Calculated properties

[HSE06 hybrid DFT] ZnBe₃Te₄ [P-43m]: mean atomic volume = 23.9 A^3/atom